DFT results

Compound & System & Method & Remark & Result \\
\hline
bare θ-TaN(0001), ending in Ta & surface Ta atom (bonded to 3 N, and to O of the adsorbate; level with the adsorbate-free surface's top heavy atom; one of 3 alike) beside reacted iPrOH (split into C3H7O (on Ta) and H (on Ta)), coverage 1.12 per nm² & RPBE ΔSCF on r2SCAN+rVV10 geometries & its lab check passed, but had no case like this; the surface is metastable, as it has a lower form; its calibration, in a metal, may not carry over; other products may be lower & Ta 4f7/2 BE (vs. E$_{F}$, one-point calibration to experiment) 22.85 eV \\
bare Ta(110) & surface Ta atom (bonded to H and 10 Ta, and to Si of the adsorbate; 0.1 Å above the adsorbate-free surface's top heavy atom; Ta-Ta 2.82 to 3.37 Å, Ta-adsorbate Si 2.84 Å) beside reacted SiH3(NiPr2) (split into C6H14NSi (on Ta) and 3 × H (on Ta)), coverage 0.81 per nm² & RPBE ΔSCF on r2SCAN+rVV10 geometries & its lab check passed, but had no case like this; other products may be lower & Ta 4f7/2 BE (vs. E$_{F}$, one-point calibration to experiment) 22.15 eV; Ta 4f7/2 BE shift from the substrate signal 0.58 eV \\
beta-Ga$_{2}$O$_{3}$ (010) (clean surface) & Ta atom (in Cl4Ta; bonded to 4 Cl, and to 2 O of the surface) of reacted TaCl5 (split into Cl4Ta (on Ga and O) and Cl (on Ga)), coverage 0.73 per nm² & HSE06 ΔSCF on r2SCAN+rVV10 geometries & its lab check passed, but had no case like this; the surface is metastable, as it has a lower form; its calibration, in a metal, may not carry over; other products may be lower; less sure, as electrons probably drifted into a level that the hole pulls down; less sure for a transition metal in a compound & Ta 4f7/2 core-level binding energy (CLBE, from the surface's pre-adsorption vacuum level, aligned to one measured peak) 32.54 eV \\
bare anatase TiO2(101) & Ta atom (in C8H24N4Ta; bonded to 4 N, and to 3 O of the surface) of the adsorbed product of the step Ta(NMe2)5 → Ta(NMe2)4* + NMe2*, coverage 0.86 per nm² & HSE06 ΔSCF on r2SCAN+rVV10 geometries & its lab check passed, but had no case like this; its calibration, in a metal, may not carry over; the product may have lower forms; less sure for a transition metal in a compound & Ta 4f7/2 core-level binding energy (CLBE, from the surface's pre-adsorption vacuum level, aligned to one measured peak) 31.61 eV \\